Simulation summary

Formula & Space group & Case & Theory & Remark & Result \\
\hline
amorphous mixed oxide of indium, gallium and zinc in the atomic proportions 10:1:1 & - & O atom (neighbours In at 2.12 Å (which has 5 O), In at 2.13 Å (6 O), In at 2.22 Å (4 O), In at 2.52 Å (6 O); 3.56 Å from the defect) at an O vacancy holding one H (charge -1; as H on metal; the missing O was bonded to 3 In; nearest metals In at 1.8 Å, In at 2.2 Å, In at 2.2 Å, In at 2.9 Å and In at 3.6 Å) & LAK ΔSCF on r2SCAN geometries & not checked against measurements; a learned potential made the glass; it may ionize in a larger cell; metals trap two of the electrons, and in HSE06 such forms are almost never as stable as charge +1; without the cell's charged background, about 0.2 eV higher per unit of positive charge & O 1s core-level binding energy shift relative to the O average in the defect-free film -0.69 eV \\
the reaction AlH2(iPr-amd)* → AlH2* + iPr-amd* on Co(0001) & - & iPr-amd: N,N'-diisopropylacetamidinate & harmonic transition-state theory on rev-vdW-DF2 & this method missed its lab check on barriers; only an estimate, as no saddle converged; a reactant or product has no intact minimum; further bonds break past the saddle & log10 of the rate constant of the forward reaction in s⁻¹ at 200 °C -1.0; log10 of the rate constant of the forward reaction in s⁻¹ at 300 °C 1.2; log10 of the rate constant of the forward reaction in s⁻¹ at 400 °C 2.8; log10 of the reactive sticking coefficient at 300 °C -0.2 \\
freestanding WS₂ monolayer with adsorbed GeH₄ & - & coverage 0.72 × 10¹⁴ cm⁻², molecular state & ωB97M-V//r2SCAN+rVV10 & not checked against measurements & binding energy to the surface (negative if bound) -0.23 eV \\
clean Mo(110) & - & Co atom (bonded to 3 C and N, and to 3 Mo of the surface) of intact adsorbed Co(CO)3(NO), adsorbate coverage of 0.89 per nm² & r2SCAN on r2SCAN+rVV10 geometries & - & Co Bader charge (ground state) 0.53 e; final-state Bader charge of Co, including the core-hole charge 0.38 e; adsorbate Bader electron gain in the core-hole state (overstates charge transfer) 0.95 \\
amorphous InGaZnO4 of low density (5.53 g/cm³) & - & O atom (bonded to 3 Ga; to 4 Ga without the defect; 2.17 Å from the defect) at an O vacancy with one H 4.3 Å away (charge +1; as H on metal; the missing O was bonded to 3 Ga and 1 Zn; the metals nearest to the vacant site are Ga at 2.1 Å, Zn at 2.2 Å, Ga at 2.4 Å, Ga at 2.5 Å and Ga at 3.1 Å) & LAK on r2SCAN geometries & such values missed their lab check; a learned potential made the glass; the structure isn't a minimum in HSE06 & oxygen-17 quadrupolar coupling C_Q 5.78 MHz \\
Cu & Fm-3m & substitutional Mn-P pair (both on Cu sites), 108-site cell, d_pair = 4.41 Å, site-to-site distance 4.37 Å, 2 host neighbors in common & r2SCAN & - & μ(Mn) 3.92 Bohr magnetons; μ(P) 0.00 Bohr magnetons \\
gaseous Si(OMe)3(Me-amd)⁻ & - & doublet, anion of: (N,N'-dimethylacetamidinato)trimethoxysilane & ωB97X-D3(BJ) & the ion is at best metastable & shortest centre–ligand Si–O bond distance 1.688 Å; longest centre–ligand distance r_max(Si–O) 1.734 Å; shortest centre–ligand Si–N bond distance 1.778 Å; longest centre–ligand distance r_max(Si–N) 1.912 Å; bond angle ∠(N–Si–N) 71 degrees; minimum N-Si-O angle 90 degrees \\
reaction Co(iPr-dad)2* → Co(iPr-dad)* + iPr-dad* on Co/Si-terminated CoSi(100) precovered with 0.6 iPr-dad per nm² & - & 1.56 nm² cell, iPr-dad: 1,4-diisopropyl-1,4-diazabutadiene & optB88-vdW//rev-vdW-DF2 & the same calculation in rev-vdW-DF2 missed its lab check on clean surfaces' barriers; close to its periodic image, so may depend on the cell's size; a lower path may have been missed; any barrier to entering the layer is left out; only an estimate, as no saddle converged & transition-state energy relative to the gas-phase reactant -0.37 eV \\
amorphous In-Ga-O with In:Ga = 1:5 & - & O atom (bonded to 2 Ga; 2.79 Å from the defect) at an O vacancy holding one H (charge -1; as H on metal; the missing O was bonded to 1 In and 2 Ga; nearest metals In at 1.8 Å, Ga at 2.0 Å, Ga at 2.2 Å, Ga at 3.3 Å and Ga at 3.5 Å) & HSE06 on r2SCAN geometries & such values missed their lab check; a learned potential made the glass; metals trap two of the electrons, and in HSE06 such forms are almost never as stable as charge +1 & oxygen-17 quadrupolar coupling C_Q -6.15 MHz \\
hexagonal La₂O₃ & - & K-on-La substitution & r2SCAN with HSE06 band edges & a further charge may be stable & q_max (stable charge states) 0.00 e; lowest stable charge state q -2 e \\
amorphous In-Ga-O with In:Ga = 1:2 & - & O atom (bonded to 2 In and 2 Ga at 1.93 to 2.32 Å) (the lower in coupling of 2 such), quenched, defect-free, sample ID 4 & r2SCAN with semicore states & such values missed their lab check; a learned potential made the glass & oxygen-17 quadrupolar coupling C_Q 1.99 MHz \\
gaseous RhI & - & name: rhodium monoiodide & binary-encounter-Bethe (BEB) theory on Hartree-Fock orbitals with an ωB97M-V threshold & not checked against measurements; its ionization threshold is unsure & electron-impact total ionization cross section (TICS) at 10 eV 0.878 Å²; electron-impact total ionization cross section (TICS) at 12 eV 2.27 Å² \\